Compound & Symmetry & Theory & Remark & Energy of formation [eV per atom] & observed \\
\hline
pyrite-type nickel diselenide & - & PET-OMat (a learned potential that was trained on PBE), at its own relaxed structure and not DFT's & - & -0.23 & formation enthalpy -26 kcal/mol (298 K) \\
CsCl-type YAu & - & HSEsol & - & -0.89 & - \\
Ru2MnGe & Fm-3m, #225 & RPBE & - & -0.26 & - \\
CrOCl & Pmmn & PBE0 & - & -1.95 & formation enthalpy -139 kcal/mol, or -2.01 eV/atom \\
MAX-phase V2GeC & - & PBE+D3 & - & -0.54 & - \\
K2WO4 & C2/m & r2SCAN0 & - & -2.31 & formation enthalpy -1510.3 kJ/mol, or -2.2362 eV/atom \\
cobalt triphosphide skutterudite & - & HSEsol & - & -0.56 & formation enthalpy -48.9 kcal/mol (298 K) \\
monoclinic indium tantalate & - & r2SCAN+rVV10, corrected for spin-orbit coupling & - & -2.68 & - \\
palladium thiophosphate (Pd3P2S8) & P-3m1, #164 & HSE06+D3 & - & -0.38 & - \\
Pb2NbO2(SeO3)2Cl & P21 & revPBE & it relaxed far from the starting structure & -1.32 & - \\
A15 V3Ge & Pm-3n, #223 & BLYP & - & -0.20 & formation enthalpy -141.2 kJ/mol (cubic, 298 K) \\
Cs2Cd3Te4 & Ibam, #72 & HSE06+D3 & - & -0.82 & - \\